| crystal | symmetry | system | functional | remark | result |
|---|---|---|---|---|---|
| Pb3STe2 | Immm | +1.5% biaxial strain in the (010) plane | DFT-r2SCAN | - | average volume per atom 33.0 Å^3/atom |
| Hf₃PtS₄Te₄ | P2/m | ε_biax = +3% in the (100) plane | r2SCAN+D3(BJ) | - | maximum first-shell bond length around tellurium 2.961 Å; εzz (z normal to the (100) plane) -2.405 % |
| TiPtNiCd | I4̄m2 | constrained to the TiPtNiZn lattice | DFT-PBEsol | - | average DOS within approximately ±0.2 eV of the Fermi level 0.751 states/eV per atom; Fermi-surface average of vF 1.500 10⁵ m/s; largest local spin magnetic moment μ_spin 0.000 μB |
| SrPdCuZn | R3m | on the lattice of SrNiCuZn | TASK | - | average DOS within approximately ±0.2 eV of the Fermi level 0.306 states/eV per atom; Fermi-surface average of vF 7.713 10⁵ m/s |
| Ti₃SbO₂ | P3̄m1 | under 12 GPa pressure | DFT-r2SCAN | - | average volume per atom 12.1 Å^3/atom |
| MnRu | Imma | constrained to the VRu lattice | DFT-PBEsol | - | average DOS within approximately ±0.2 eV of the Fermi level 1.052 states/eV per atom; Fermi-surface average of vF 3.266 10⁵ m/s; spin polarization near the Fermi level 30.46 %; largest local spin magnetic moment μ_spin 2.613 μB |
| C₄H₁₂I₄N₂ | P1̄ | under 6 GPa pressure | DFT-HSE06 | - | maximum first-shell bond length around carbon 1.089 Å; volume change -28.05 % |
| YAlPAs | Cm | - | DFT-PBEsol | - | heat of formation -0.79 eV per atom |
| BaPtSi₃ | I4mm | ε_biax = -1.5% in the (001) plane | DFT-r2SCAN | without LO-TO splitting | maximum zone-center phonon frequency (no LO-TO splitting) 351 cm^-1 |
| Sr2Se3 | P-1 | - | DFT-PBEsol | - | bulk modulus 42 GPa |
| Ge5SnS5Se | P3m1 | at 6 GPa | DFT-PBEsol | - | unit cell dimension a 3.732 Å; cell parameter along the c axis 18.51 Å; volumetric mass density 5.363 g/cm3; average distance from each atom to its closest neighbor 2.622 Å; d_min(S–first shell) 2.589 Å; volume change -8.269 % |
| Ca2Y3ScO8 | Cm | - | MACE-MPA-0 (machine-learned potential) | - | arithmetic mean of the Voigt and Reuss shear moduli 46.67 GPa; Hill-averaged Young's modulus 124.0 GPa; polycrystalline Poisson's ratio ν (Hill average) 0.329; longitudinal sound speed in the polycrystalline material 6.423 km/s; transverse wave speed cT in a polycrystalline solid 3.243 km/s; Debye characteristic temperature from elastic data 450.3 K |